Simulation summary

- Ga₂AsBi (I4̄2d, #122), under 4.5 GPa pressure: HSE06 hybrid DFT calculated smallest direct gap 0.394 eV
- Ag₂MnGeS₄ (I4̄, #82), up-up-down spin configuration: HSE06 hybrid DFT calculated band gap 2.16 eV
- Cd₂Hg₂ZnSe₅ (I4̄m2, #119), +1% [001] uniaxial strain: r2SCAN meta-GGA energy relative to the unstrained cell 0.256 meV/atom, uniaxial stress, positive in tension 0.299 GPa
- Cu₃CoPtNi (P4mm, #99): AM05 density of states within about 0.2 eV of the Fermi level 1.091 states/eV per atom, spin polarisation near the Fermi level -59.44 %, largest spin moment on one atom 1.677 μB
- Ag₇Ge (Fm3̄m, #225): GFN1-xTB (tight binding) (remark: without LO-TO splitting) highest zone-center phonon 169 cm⁻¹
- CuAgAl₂Te₄ (Aem2, #39): r2SCAN meta-GGA volume 29.1 Å³ per atom
- BaSi7P10 (P1): HSE06 hybrid DFT volume 20.5 Å³ per atom
- Mg₂MnWO₆ (P2₁/c, #14), ferromagnetically ordered: GAM largest spin moment on one atom 4.508 μB
- HfPd₉Ga₂ (P4/mmm, #123): DFT (PBEsol) elastic constant C33 237.0 GPa, elastic constant C44 96.63 GPa, Poisson's ratio (Hill average) 0.343, longitudinal speed of sound in a polycrystal 4.837 km/s, transverse speed of sound in a polycrystal 2.364 km/s, elastic Debye temperature 322.2 K
- Mg₄Hg₂S₅Se (P3m1, #156): r2SCAN meta-GGA calculated smallest direct gap 0.745 eV
- NbNi₂ (Immm, #71), +1.2% shear, axes [001] and [100]: r2SCAN+rVV10 density of states within about 0.2 eV of the Fermi level 0.698 states/eV per atom, mean Fermi velocity 4.025 10⁵ m/s, energy relative to the unstrained cell 0.298 meV/atom, shear stress 0.596 GPa
- YbMn2Sn2 (I4/mmm): MS-B86bl (remark: not the ground state; 4f moments left out) density of states within about 0.2 eV of the Fermi level 0.533 states/eV per atom, spin polarisation near the Fermi level -20.54 %, largest spin moment on one atom 3.920 μB
- Sr3RuFe2O9 (P-3m1): PET-OMat-S (machine-learned potential) volume 12.4 Å³ per atom
- InSnCrCl₆ (P3, #143): r2SCAN+rVV10 elastic constant C33 29.66 GPa, elastic constant C44 2.50 GPa, largest spin moment on one atom 2.771 μB, Poisson's ratio (Hill average) 0.351
- Nb₃W₄Mo (I4/mmm, #139), ordered, space group I4/mmm, 50% unlike pairs: PET-OMat-S (machine-learned potential) transverse speed of sound in a polycrystal 2.397 km/s, elastic Debye temperature 313.3 K
- V6ON5 (I4/mmm): DFT (PBEsol) volume 9.9 Å³ per atom
- AlBiS (Cmc21), -2% biaxial strain in the (001) plane: r2SCAN meta-GGA volume 26.8 Å³ per atom
- WCoNi₂Ge₂ (P4mm, #99): PET-OMat-S (machine-learned potential) formation energy 0.03 eV per atom
- Fe₄CoSn₂ (R3̄m, #166), under 12 GPa pressure: PBEsol+DMFT largest lasting moment of a d shell in the paramagnet 2.119 μB, largest instantaneous moment of a d shell 2.470 μB
- Mg3SnSe2Te2 (R3m): r2SCAN meta-GGA lattice constant a 4.122 Å, lattice constant c 40.82 Å, density 5.015 g/cm³, mean distance to the nearest neighbour 2.869 Å, shortest distance from Te to its first shell of neighbours 2.916 Å, longest distance from Te to its first shell of neighbours 3.117 Å
- Cd₄SnSiO₈ (P2/m, #10), under 1.5 GPa pressure: DFT (PBEsol) electron effective mass 0.16 electron masses
- pyrite-type SnO2 (Pa-3), +1.12% shear strain between [110] and [001]: rigid-ion Morse (force field) energy relative to the unstrained cell 0.530 meV/atom, shear stress 1.365 GPa
- Mg₂LaTaO₆ (R3̄, #148): SevenNet-l3i5 (machine-learned potential) formation energy -2.89 eV per atom
- ZrCo2In (Fm-3m): PET-OMat-S (machine-learned potential) shear modulus (Hill average) 73.32 GPa, Young's modulus (Hill average) 187.3 GPa, elastic constant C11 225.5 GPa, elastic constant C12 97.69 GPa, elastic constant C44 80.35 GPa, Poisson's ratio (Hill average) 0.278
- TaFe₆Ga (P4/mmm, #123), -3% [001] uniaxial strain: DFT (PBEsol) mean transverse strain 1.228 %
- MoNi₃ (P6₃/mmc, #194): GAM density of states within about 0.2 eV of the Fermi level 1.250 states/eV per atom, energy relative to the Pmmn structure 57.54 meV/atom
- FeZn₃O₄ (Amm2, #38), all spins aligned parallel: DFT-LDA density of states within about 0.4 eV of the Fermi level 0.374 states/eV per atom, spin polarisation near the Fermi level -92.41 %, largest spin moment on one atom 3.543 μB
- Sc4AsS4 (C2/m), +4.5% uniaxial strain along [100]: MACE-MPA-0 (machine-learned potential) volume 21.1 Å³ per atom
- Cs₂La₂TeSe₃ (P3m1, #156), +3% (112̄0) biaxial strain, out-of-plane dimension fixed: HSE06 hybrid DFT calculated band gap 2.37 eV
- Sc4TiNi5 (P4/mmm): MACE-MPA-0 (machine-learned potential) elastic constant C44 40.98 GPa, Poisson's ratio (Hill average) 0.331, longitudinal speed of sound in a polycrystal 5.499 km/s, transverse speed of sound in a polycrystal 2.766 km/s, elastic Debye temperature 370.0 K
- RuFeNi₄ (Pmmm, #47): DFT (PBEsol) volume 11.0 Å³ per atom
- MgC₂ (magnesium acetylide) (P4₂/mnm, #136), +0.8% equibiaxial strain in (001): DFT (PBEsol) onset of strong absorption (10 per μm) 4.472 eV, reflectance at 589 nm 15.67 %, refractive index at 589 nm 2.311, extinction coefficient at 589 nm 0.000, refractive index at 193 nm 1.710, extinction coefficient at 193 nm 1.967